Bi4PdO7 (C2/m) by r²SCAN => cell volume per atom 14.7 Å^3/atom
ErOsB2 (erbium osmium boride) (Pnma) by r²SCAN => cell volume per atom 12.2 Å^3/atom